| crystal | space group | functional | calculated band gap [eV] |
|---|---|---|---|
| monoclinic Ge6Sn2Se7Te | Pm, monoclinic | HSE06@PBE | 0.51 |